Computed values

## L12 Pt3Sn in Pm-3m
r2SCAN meta-GGA results
B0: 225 GPa

## CuZnS2 in P3m1, +3% biaxial strain in the (0001) plane
WC results
average DOS within approximately ±0.2 eV of the Fermi level: 0.508 states/eV per atom
average electron speed at the Fermi level: 3.680 10⁵ m/s

## HfSTe, sheet, +1.5% biaxial strain in its plane
DFT (PBE) results
strain energy: 5.326 meV atom⁻¹
average in-plane stress (tensile positive): 1.434 N/m

## monoclinic HgCd2O3 in Cm, #8
DFT (PBEsol) results
formation energy from the elements: -0.76 eV per atom

## cadmium(II) sulfide, free-standing 2D crystal
WC results
theoretical lowest direct bandgap: 2.174 eV

## orthorhombic NiCdGe8 in C222, #21
revPBE results
volume per atom: 20.0 Å^3/atom

## trigonal GaAl2Sb3 in P3m1, #156, under uniaxial strain of -2.4% in the [0001] direction
DFT (PBE) results
lowest Γ-point phonon frequency excluding acoustic modes (imaginary reported as negative): 39.65 cm-1

## fcc platinum
DFT (PBE) results
average DOS within approximately ±0.2 eV of the Fermi level: 1.887 states/eV per atom
average electron speed at the Fermi level: 4.044 10⁵ m/s
modulus of rigidity (Hill average): 56.02 GPa
isotropic Young's modulus in the Voigt–Reuss–Hill (VRH) scheme: 156.4 GPa
second-order elastic constant C11: 308.6 GPa
second-order elastic constant C12: 220.7 GPa
experimental value: shear modulus = 64 GPa (approximate, sample dependent), Young's modulus = 168 GPa (293 K), C11 = 346.7 GPa (fcc, 298 K), C12 = 250.7 GPa (fcc, 298 K)